Calculations on the (001) surface of Hf2Ag (I4/mmm) with r2SCAN meta-GGA yield an adsorption energy of F by r2SCAN of -2.042 eV.
With r2SCAN meta-GGA, we obtain for the (130) surface of Ta3AlN (Cmcm) an adsorption energy of F by r2SCAN of -1.753 eV.
Calculations on the (110) surface of YCu4Au8 (I4/mmm) with r2SCAN meta-GGA yield an adsorption energy of F by r2SCAN of -0.105 eV.
With r2SCAN meta-GGA, we obtain for the (150) surface of Ti2ZnO (Cmcm) an adsorption energy of F by r2SCAN of -2.284 eV.
With r2SCAN meta-GGA, we obtain for the (10-11) surface of MnPt4Cu3 (R-3m) (slab: large) an adsorption energy of F by r2SCAN of -0.277 eV.
Calculations on the (001) surface of Zr3Cd4 (I4/mmm) with r2SCAN meta-GGA yield an adsorption energy of F by r2SCAN of -0.814 eV.
Calculations on the (10-10) surface of 413 MAX phase AlTi4N3 with r2SCAN meta-GGA yield an adsorption energy of F by r2SCAN of -2.186 eV.
Calculations on the (100) surface of Mn3Al4 (Immm) with r2SCAN meta-GGA yield an adsorption energy of F by r2SCAN of -1.739 eV.
With r2SCAN meta-GGA, we obtain for the (100) surface of ε-Cu3Sn (Pmmn) (slab: large) an adsorption energy of F by r2SCAN of -0.341 eV.
With r2SCAN meta-GGA, we obtain for the (01-12) surface of Cr7Tc (R-3m) an adsorption energy of F by r2SCAN of -1.782 eV.
With r2SCAN meta-GGA, we obtain for the (010) surface of TiCu2 (Cmcm) (slab: large) an adsorption energy of F by r2SCAN of -1.883 eV.
Calculations on the (210) surface of A15 Ti3Pt with r2SCAN meta-GGA yield an adsorption energy of F by r2SCAN of -3.09 eV.